DFT results

[rVV10] Sn4GeS4Se6 (space group Cm), sheet, 1 layer: conduction-band effective mass = 0.38 m0
[r²SCAN] Ru2In3Pb (space group #69): DOS near EF (about ±0.4 eV) = 0.527 states/eV per atom
[HSE06] (100) CaGa2SiN4 surface (space group #121), 12.3 Å thick layer: calculated bandgap = 1.49 eV
[EAM (force field)] TiTaW2 (space group #216) (remark: without LO-TO splitting): ω_max(Γ) = 266 cm⁻¹
[r²SCAN] InSb5Te9 (space group #156): calculated HOMO-LUMO gap = 0.070 eV
[GGA-PBEsol] Al4B3P3As4 (space group #160), neutral phosphorus on the arsenic site (P_As) (site 4 of 4), 56-atom supercell, elemental reference states: ΔEf = -0.67 eV
[HSE06] PtSeTe (space group #12), antimony atom occupying a tellurium lattice site (Sb_Te), substitution level 1/12 (remark: doubtful: it includes the strain energy of another functional's geometry): energy of substitution = -0.11 eV
[GGA-PBEsol] Nb3VMo2Al2 (space group #5): DOS near EF (about ±0.4 eV) = 1.102 states/eV per atom, E_mix (ref. V2MoAl and Nb2MoAl, both Ama2) = 14.54 meV per atom